DFT results

When a surface O atom (bonded to H and Si, and to Hf of the adsorbate; 0.4 Å below the adsorbate-free surface's top heavy atom) beside intact adsorbed HfF4 on SiO2 (amorphous, 4.1 surface OH per nm²) (areal coverage of 0.69 per square nanometer) is calculated with r2SCAN ΔSCF on r2SCAN+rVV10 geometries (remark: its lab check passed, but had no case like this; one small patch, and a learned potential made the glass; the surface is metastable, as it has a lower form), the O 1s BE (vs. E_vac of the adsorbate-free surface, one-point calibration to experiment) is 539.73 eV, the O 1s binding energy shift relative to the substrate peak is 1.52 eV, the O 1s BE shift from the substrate line (initial-state part only) is 1.03 eV and the core-hole screening contribution to the O 1s BE shift relative to the substrate signal is 0.49 eV.
We ran HSE06 ΔSCF on r2SCAN+rVV10 geometries on a surface O atom (bonded to 3 Hf; 3.9 Å below the adsorbate-free surface's top heavy atom) beside intact adsorbed Si(OEt)4 on HfO2 (amorphous, 6.7 surface OH per nm²) (areal coverage of 0.84 per square nanometer) (remark: its lab check passed, but had no case like this; one small patch, and a learned potential made the glass; a bond of the surface opens) and found that its O 1s BE (vs. E_vac of the adsorbate-free surface, one-point calibration to experiment) is 534.10 eV and its O 1s binding energy shift relative to the substrate peak is -0.25 eV.
We ran r2SCAN ΔSCF on r2SCAN+rVV10 geometries on an O atom (in OH; bonded to H, and to Si of the surface; accepting an H bond from O) of reacted O2 (split into 2 × OH (with H from the slab, on Si)) on 4H-SiC(0001), with one H on each top Si atom (coverage 1.02 per nm²) (remark: other products may be lower) and found that its O 1s BE (vs. E_vac of the adsorbate-free surface, one-point calibration to experiment) is 537.65 eV.
When an O atom (bonded to H and C, and to Al of the surface) of intact adsorbed MeOH on clean NiAl(110) (areal coverage of 1.08 per square nanometer) is calculated with r2SCAN ΔSCF on r2SCAN+rVV10 geometries (remark: its lab check passed, but had no case like this), the oxygen 1s electron binding energy below the Fermi level after calibration against a single experimental peak is 533.91 eV.
We ran r2SCAN ΔSCF on r2SCAN+rVV10 geometries on an O atom (in Cl2HMoO2; bonded to Mo, and to 2 Si of the surface) of reacted MoO2Cl2 (split into Cl2MoO (on H and Si) and O (on Si)) on hydrogen-passivated Si(111) surface with one H per outermost Si atom (areal coverage of 0.87 per square nanometer) (remark: its lab check passed, but had no case like this; other products may be lower) and found that its O 1s BE (vs. E_vac of the adsorbate-free surface, one-point calibration to experiment) is 536.56 eV.
When a surface O atom (bonded to H and 2 Al, and to Sn of the adsorbate; donating 2 H bonds to O; 0.1 Å above the adsorbate-free surface's top heavy atom) beside intact adsorbed Sn(OMe)4 on hydroxylated α-Al2O3(0001) termination with 15.3 μ-OH/nm² (areal coverage of 0.73 per square nanometer) is calculated with PBEsol ΔSCF on r2SCAN+rVV10 geometries (remark: its lab check passed, but had no case like this), the O 1s BE (vs. E_vac of the adsorbate-free surface, one-point calibration to experiment) is 536.53 eV and the O 1s binding energy shift relative to the substrate peak is 2.19 eV.
We ran HSE06 ΔSCF on r2SCAN+rVV10 geometries on a surface O atom (bonded to 3 Ti; 1.9 Å below the surface's top heavy atom; one of 9 alike) of hydroxylated anatase TiO2(001), with 4.7 terminal OH per nm² (remark: the real surface's full reconstruction is left out) and found that its O 1s XPS binding energy on the vacuum scale with single-line experimental calibration is 535.89 eV and its O 1s binding energy shift relative to the substrate peak is 0.13 eV.
We ran r2SCAN ΔSCF on r2SCAN+rVV10 geometries on an O atom (in ClMoO2; bonded to Mo, and to La of the surface; accepting an H bond from O) of the adsorbed product of the step O-H* + MoO2Cl2 → O-MoO2Cl* + HCl on hexagonal La2O3(0001) hydroxylated to 10.0 OH groups/nm² (areal coverage of 0.83 per square nanometer) (remark: its lab check passed, but had no case like this; one of several forms of this termination; the surface is metastable, as it has a lower form; the product may have lower forms; a little less sure, as it converged slowly) and found that its O 1s BE (vs. E_vac of the adsorbate-free surface, one-point calibration to experiment) is 534.25 eV.
When an O atom (bonded to H and C, and to Ti of the surface) of intact adsorbed acetic acid on clean C54-TiSi2(001) slab (areal coverage of 0.64 per square nanometer) is calculated with r2SCAN ΔSCF on r2SCAN+rVV10 geometries (remark: its lab check passed, but had no case like this; the thin slab distorts; the surface is metastable, as it has a lower form), the oxygen 1s electron binding energy below the Fermi level after calibration against a single experimental peak is 533.90 eV.
When a surface O atom (bonded to H and Ga, and to Hf of the adsorbate; level with the adsorbate-free surface's top heavy atom) beside the adsorbed product of the step O-H* + HfCl4 → O-HfCl3* + HCl on GaAs(110), with one OH on each top Ga and one H on each top As (coverage 0.74 per nm²) is calculated with HSE06 ΔSCF on r2SCAN+rVV10 geometries (remark: its lab check passed, but had no case like this; the surface is metastable, as it has a lower form; the product may have lower forms), the O 1s BE (vs. E_vac of the adsorbate-free surface, one-point calibration to experiment) is 536.74 eV.
We ran r2SCAN ΔSCF on HSE06 geometries on the mean line of the regular O atoms inside the amorphous Al2O3 in a stack of a-ZrO2/a-Al2O3 stack (remark: one small model of the interface; includes this model's interface dipole) and found that its O 1s BE vs. amorphous ZrO2 VBM (calibrated to one measured line) is 528.88 eV.
When a surface O atom (bonded to 6 Mg; 2.3 Å below the surface's top heavy atom; one of 12 alike) of hydroxylated MgO(111), with 13.1 bridging OH per nm² is calculated with r2SCAN ΔSCF on r2SCAN+rVV10 geometries, the O 1s XPS binding energy on the vacuum scale with single-line experimental calibration is 532.23 eV.